Calculated properties

According to r2SCAN+rVV10 with HSE06 band edges, the HfN(100)/1L phosphorene junction (remark: this method failed a lab check: a barrier's change between two contacts, against spectra) has an n-type Schottky barrier height of 0.150 eV and a p-type Schottky barrier height of 1.37 eV.
At the r2SCAN+rVV10 level, a film of Pd(111) on C-terminated MoC(0001) shows a work of separation of 4.93 J m⁻², a W_ad (capped at 2γ_metal) of 3.78 J m⁻², a contact angle of 0 deg and a metal–substrate distance of 1.52 angstrom.
According to r2SCAN+rVV10 with HSE06 band edges, cubic BaSnO₃(110) covered by orthorhombic BaPbO₃(001) has a barrier height for holes going from BaPbO₃ to BaSnO₃ of 0.439 eV and a barrier height for electrons going from BaSnO₃ to BaPbO₃ of -1.63 eV.
According to r2SCAN+rVV10 with HSE06 band edges, bcc Li(100)/cubic CsPbF₃(100) (remark: this method failed a lab check: a barrier's change between two metals on one substrate) has an n-type Schottky barrier height of 0.911 eV and a p-type Schottky barrier height of 1.85 eV.
According to r2SCAN+rVV10 with HSE06 band edges, Fm-3m YB12(100) on Pnma La2TiO5(001) (remark: this method failed a lab check: a barrier's change between two metals on one substrate) has an n-type Schottky barrier height of 1.25 eV and a p-type Schottky barrier height of 3.85 eV.
At the r2SCAN+rVV10 level, P6/mmm VB2(10-11) on F-43m ZnS(110) shows a minimum interfacial distance of 1.94 angstrom and an interface dipole potential step ΔV of 0.407 eV.
At the r2SCAN+rVV10 with HSE06 band edges level, cubic Ir(111)/trigonal CaMg₂Sb₂(0001) (remark: this method failed a lab check: a barrier's change between two metals on one substrate) shows an n-type Schottky barrier height of 0.299 eV and a p-type Schottky barrier height of 0.876 eV.
According to r2SCAN+rVV10, P63/mmc Ti(0001) on Pmmn CuTe(001) has a work of separation of 2.11 J m⁻², a minimum interfacial distance of 2.58 angstrom and a work function of Ti minus that of CuTe of 0.134 eV.
According to r2SCAN+rVV10, tetragonal Sn(110) grown on monoclinic Nb₂Se₃(101̄) has a work of separation of 0.645 J m⁻², a minimum interfacial distance of 2.84 angstrom and a work function of Sn minus that of Nb₂Se₃ of -0.342 eV.
At the DFT-r2SCAN level, rock-salt MgSe shows a G-modulus of 47 GPa and a Young modulus of 113 GPa.
At the r2SCAN+rVV10 level, cubic ScPt₃(111) grown on fcc Al(111) shows a work of separation of 4.31 J m⁻², a minimum interfacial distance of 2.56 angstrom and a work function of ScPt₃ minus that of Al of 0.808 eV.
At the r2SCAN+rVV10 with HSE06 band edges level, SnO on MgAl2S4 shows a barrier height for electrons going from MgAl₂S₄ to SnO of 0.815 eV.